Simulation summary

crystal & case & functional & remark & result \\
\hline
the sublimation 1/2 Cu2(C10H17N2)2(s) → CuC10H17N2(g) (C10H17N2 has SMILES CC1(C)CC2CC(C)(C)[N-]C2=N1) & molecular crystal, space group Pbca, 4 formula units per primitive cell & rev-vdW-DF2 & this method missed its lab check on differences between like compounds & zero-point energy change on sublimation -6.3 kJ mol⁻¹ \\
α-cristobalite SiO2(101) with 4.9 Si-H per nm² & reaction Si-H* + MoOCl4 → Si-(MoOCl4·H)*, 1.63 nm² cell & rev-vdW-DF2//r²SCAN+rVV10 & r2SCAN+rVV10 missed its lab check on barriers & activation barrier from the adsorbed state 1.28 eV; apparent barrier (transition state vs. separated reactants) 0.85 eV \\